Simulation summary

compound; symmetry; case; method; remark; ballistic conductance (Fermi level shifted by -0.2 eV) [G₀]; ballistic conductance (Fermi level shifted by -0.1 eV) [G₀]; ballistic conductance (Fermi level shifted by +0.1 eV) [G₀]; ballistic conductance (Fermi level shifted by +0.2 eV) [G₀]
orthorhombic TiSi2; Fddd; free-standing [100] NW (diameter 0.95 nm), crystal axes a, b, c in increasing length, each repeating unit containing 24 atoms as Ti8Si16, conduction along the wire length at 300 K; RPBE on rescaled r2SCAN geometries; "not checked against measurements; partly reconstructed from the ideal cut; functionals differ widely on its moments; its moments gain little, and may vanish with more k-points"; 2.31; 1.82; 2.99; 3.12
tetragonal Al3Ti; I4/mmm; free-standing [100] NW (diameter 0.79 nm), D022 structure, 12 atoms per repeat, as Al9Ti3, 300 K, current along the wire; PBEsol on rescaled r2SCAN geometries; not checked against measurements; 3.15; 2.61; 2.21; 2.41